Ti2TaNbCu2Ru2 in Pmm2, 2 + 2 superlattice by MACE-MPA-0 (machine-learned potential) → E_form -0.22 eV atom⁻¹
CdMg3Se2S2 in Cm, 1 + 1 superlattice by GGA-PBEsol → average electron effective mass 0.20 m_0